{"compound": "interstitial O near the interface of SiO2 on Si(001) under 1.5% biaxial compression", "system": "8.1 Å into the Si from interface 1, bonded to 2 Si at charge 0", "method": "HSE06", "remark": "one site in one model; shallow levels aren't counted", "stable charge state throughout the Si band gap [e]": 0.00}
{"compound": "an N dangling bond (backed by two Si) with O in place of the N near the interface of Si4O5N2 on Si(001)", "system": "4.5 Å into the amorphous Si4O5N2 from interface 2", "method": "r2SCAN", "remark": "one site in one model; shallow levels aren't counted", "stable charge state throughout the Si band gap [e]": 0.00}